Task: estimate the HSE06 on r²SCAN geometries result for a Zn atom (bonded to 4 O; 3.88 Å from the defect) at interstitial H (charge +1; as a hydroxyl; nearest metals Ga at 2.3 Å, Zn at 2.4 Å, Zn at 2.5 Å, Ga at 2.6 Å and Zn at 3.2 Å) in a-InGaZnO<sub>4</sub> (cooling rate 3 K/ps) (remark: such values missed their lab check; a learned potential made the glass).
Answer: electric quadrupole interaction constant C_Q(⁶⁷Zn) 12.0 MHz